First-principles data

| Compound | Symmetry | System | Theory | Remark | Result |
|---|---|---|---|---|---|
| Hf3S4Te2 | P-3m1 | neutral S vacancy (site 2 of 2), 36-atom cell, from the pure elements | DFT (LDA) | doubtful: it includes the strain energy of another functional's geometry | formation energy 4.5 eV |
| orthorhombic CdZnSeTe | I212121, No. 24 | neutral missing Te atom (VTe) (site 2 of 2), 32 atoms per supercell, pure elements as reference | PET-OMat-S (machine-learned potential) | - | formation energy 2.4 eV |
| monoclinic RuNi3SiGe | Pm, No. 6 | - | DFT-r2SCAN | - | calculated band gap 0.0 eV |
| MgLaPtGe2 | I-4m2 | neutral La vacancy, 25-atom cell, from the pure elements | vdW-DF-cx | doubtful: it includes the strain energy of another functional's geometry | formation energy 4.6 eV |
| orthorhombic TaNb2Mo3 (010) surface | Cmmm, No. 65 | 6.9 Å thick layer | DFT-r2SCAN | - | mean distance to the nearest neighbour 2.732 Å; distance between the film's outermost nuclei 4.716 Å; shortest distance between two atoms 2.692 Å |
| orthorhombic AuAg4In (100) surface | Cmmm, No. 65 | 8.2 Å thick layer | HSE12 | doubtful: it includes the strain energy of another functional's geometry | surface energy 0.9 J/m2 |
| tetragonal Rb2CdF4 (001) surface | I4/mmm, No. 139 | 13.8 Å thick layer | DFT-HSE06 | - | calculated smallest direct gap 6.674 eV |
| CoNiCu3 | - | (11-20) slab, film thickness ~7 Å | DFT-PBEsol | - | density of states within about 0.2 eV of the Fermi level 0.867 states/eV per atom; spin polarisation near the Fermi level -50.76 %; largest spin moment on one atom 1.786 μB |
| tetragonal In5Al2As7 | I-4m2, No. 119 | substitutional Ti on the In site (TiIn) (site 3 of 3), substituted fraction x = 1/10 | HISS | doubtful | calculated widest gap near the Fermi level 1.446 eV |
| trigonal NaLiZnTe2 (11-20) surface | P3m1, No. 156 | 11.0 Å thick layer | DFT (LDA) | doubtful: it includes the strain energy of another functional's geometry | surface energy 0.4 J/m2 |
| monoclinic K2BaThS4 | P2/m, No. 10 | substitutional Nb on the Th site (NbTh), substituted fraction x = 1/4 | MACE-MPA-0 (machine-learned potential) | - | substitution energy 4.4 eV |
| orthorhombic La5Pd2Ga | Fmmm, No. 69 | neutral missing Ga atom (VGa), 32 atoms per supercell, pure elements as reference | DFT-PBEsol | - | formation energy 2.2 eV |